According to r2SCAN, Au4Cu2Zn3 (C2/m) has an elastic Debye temperature θ_D of 193.5 K. At the LDA level, the (110) facet of NiPt4 (I4/m) (4.3-Å-thick slab) shows a density of states within about 0.2 eV of the Fermi energy of 2.293 states/eV per atom, a spin polarisation in the vicinity of the Fermi level of -17.03 % and a largest on-site spin moment of 0.705 μ_B. According to HSE06, the (111) facet of Cu3Au-type Ni3Pt (4.2-Å-thick slab) (remark: doubtful) has a work function of 4.67 eV. At the PBEsol level, the (010) facet of Mg3S2Se (Cc) (12.2-Å-thick slab) shows an electron affinity (EA) of 3.42 eV. At the HSE12s level, the (010) surface of K2VCl3F (Immm) (7.3 Å film) (remark: not the ground state) shows a computed band gap of 3.42 eV. According to r2SCAN, the (100) facet of RhTa8 (I4/mmm) (9.7-Å-thick slab) has a work function of 3.91 eV. According to HSE06, N_O (6-fold site) in RuSrBa2O6 (I4/m) (substitution level 1/24) (remark: not the ground state) has a substitution energy of 3.73 eV. According to r2SCAN, Al2HfSr3O9 (P-3m1) has a density of states within about 0.4 eV of the Fermi energy of 0.561 states/eV per atom. According to PBEsol, Cu2HfSe3 (P21/m) (remark: doubtful: the gap is so narrow that the bands may be inverted) has a CBM effective mass of 0.72 mₑ. At the PBEsol+DMFT level, Cr5Fe3 (Cmmm) shows a computed band gap of 0.00 eV. At the r2SCAN+SOC level, the (101) facet of Sn4AuIr (P4/mmm) (3.8-Å-thick slab) (remark: doubtful) shows a density of states within about 0.2 eV of the Fermi energy of 0.735 states/eV per atom. At the PBEsol level, Cd_Al in Al2FeB2 (P4/mbm) (substitution level 1/16) shows a substitution energy of 2.77 eV. According to PET-MAD-S 1.6 (machine-learned potential), ZnPtZr (P-62m) has a volume per atom of 17.3 Å3/atom. At the PBEsol level, Zr4C3P (R-3m) shows a K_0 of 206 GPa. According to MGGAC, Sn_V (10-fold site) in V3SrO7 (Pmmn) (substitution level 1/12) has a net μ_spin per cell of 11 μ_B and a largest on-site spin moment of 1.042 μ_B. According to r2SCAN, the (11-20) facet of LuFrS2 (P63/mmc) (4.0-Å-thick slab) has an IP of 5.14 eV.